First-principles data

CrPtSe4, sheet by DFT-PBE (remark: doubtful: the cell and its end members may not have kept one structure) → alloy formation energy referenced to the corresponding CrSe₂ and PtSe₂ sheets 52.15 meV atom⁻¹
PtCr₃Se₈, sheet by PET-OMat-S (machine-learned potential) (remark: doubtful: the cell and its end members may not have kept one structure) → alloy formation energy referenced to the corresponding CrSe₂ and PtSe₂ sheets 20.41 meV atom⁻¹